First-principles data

H-WTe2 monolayer on a polar monolayer of CuInP2S6, √3×√3 on 1×1 cells, rotated by 30°, the polar layer strained to fit, the polar layer's dipole towards H-WTe2, which lies on its side with the Cu / rev-vdW-DF2 (remark: not checked against measurements) / valence band offset (H-WTe2's edge minus the polar layer's): 1.017 eV / valence band edge of H-WTe2 relative to the vacuum below the polar layer: -5.500 eV / conduction band offset (H-WTe2's edge minus the polar layer's): 0.366 eV / conduction band edge of H-WTe2 relative to the vacuum below the polar layer: -4.366 eV
monolayer ZrS2 on a polar monolayer of CuInP2Se6, √3×√3 on 1×1 cells, rotated by 30°, the polar layer strained to fit, the polar layer's dipole away from ZrS2, which lies on its side without the Cu / HSE06 on r²SCAN+rVV10 geometries (remark: not checked against measurements) / valence band maximum of ZrS2 relative to that of the polar layer: -0.728 eV / top of the ZrS2 valence band referred to the vacuum level under the polar layer: -6.716 eV / ΔE_C (ZrS2 − polar layer): -0.798 eV / ZrS2 CB edge vs. vacuum below the polar layer: -4.691 eV
monolayer boron phosphide on a polar monolayer of CuInP2Se6, 2×2 on 1×1 cells, the polar layer strained to fit, the polar layer's dipole away from boron phosphide, which lies on its side without the Cu / HSE06 on r²SCAN+rVV10 geometries (remark: not checked against measurements) / valence band offset (boron phosphide's edge minus the polar layer's): 0.802 eV / valence band edge of boron phosphide relative to the vacuum below the polar layer: -5.188 eV / conduction band offset (boron phosphide's edge minus the polar layer's): 0.167 eV / conduction band edge of boron phosphide relative to the vacuum below the polar layer: -3.835 eV